Calculated properties

Hf<sub>2</sub>SrBaO<sub>6</sub> (Fm-3m) by PBEsol (remark: doubtful) -> directionally averaged hole effective mass (harmonic mean) 1.205 m₀
SnTiS<sub>4</sub> (P-3m1), (0001) plane strained biaxially by +0.8% by TPSS -> directionally averaged hole effective mass (harmonic mean) 0.624 m₀
NaAs (P212121), at 3 GPa by TPSS -> directionally averaged hole effective mass (harmonic mean) 0.642 m₀
Mg2Pb3S4Se (Imm2), +1% biaxial strain in the (001) plane by PBEsol -> directionally averaged hole effective mass (harmonic mean) 0.402 m₀, strain energy 1.528 meV/atom, avg. in-plane stress (+ = tension) 1.091 GPa
sodium indate (NaInO<sub>2</sub>) (R-3m), -2% strain applied along the [11-20] axis by PBEsol (remark: doubtful) -> directionally averaged hole effective mass (harmonic mean) 1.405 m₀
chalcopyrite magnesium silicon phosphide, (001) plane strained biaxially by +1.5% by LDA -> directionally averaged hole effective mass (harmonic mean) 0.323 m₀
BST50 (BaSrTi<sub>2</sub>O<sub>6</sub>) (I4mm), biaxially strained by +2.4% in the (001) plane, cell otherwise fixed by GLLB-SC (remark: doubtful) -> directionally averaged hole effective mass (harmonic mean) 1.350 m₀
ordered Ga<sub>0.75</sub>Al<sub>0.25</sub>P (R3m), (0001) plane strained biaxially by +1.2% by PBE -> directionally averaged hole effective mass (harmonic mean) 0.254 m₀, strain energy 3.177 meV/atom, avg. in-plane stress (+ = tension) 2.114 GPa
Ge<sub>2</sub>SnN<sub>4</sub> (Pm) by r2SCAN (remark: doubtful) -> directionally averaged hole effective mass (harmonic mean) 3.327 m₀
Nb<sub>2</sub>Cs<sub>2</sub>I<sub>3</sub>Br<sub>3</sub> (Amm2) by r2SCAN (remark: doubtful) -> directionally averaged hole effective mass (harmonic mean) 1.243 m₀
NaLaScNbO6 (C2/m), +2% uniaxial strain along [100] by PBEsol (remark: doubtful) -> directionally averaged hole effective mass (harmonic mean) 2.820 m₀
Ta<sub>2</sub>AlLaS<sub>8</sub> (Cm) by r²SCAN+rVV10 -> directionally averaged hole effective mass (harmonic mean) 1.812 m₀
potassium telluride (K<sub>2</sub>Te) (Fm-3m) by WC (remark: doubtful) -> directionally averaged hole effective mass (harmonic mean) 8.014 m₀
ZnSiN2 (R3m) by PBE+D3 -> directionally averaged hole effective mass (harmonic mean) 0.622 m₀
ordered Cd<sub>0.5</sub>Zn<sub>0.5</sub>S (P3m1), ε = +3% along [11-20], all other strain components zero by PBEsol -> directionally averaged hole effective mass (harmonic mean) 0.355 m₀
Mn2SeSO8 (Amm2, #38), biaxial ε_∥ = -1%, (001) plane by r2SCAN -> directionally averaged hole effective mass (harmonic mean) 1.264 m₀, max. atomic spin moment m<sub>s</sub> 4.576 μ_B, strain energy 1.432 meV/atom, avg. in-plane stress (+ = tension) -1.540 GPa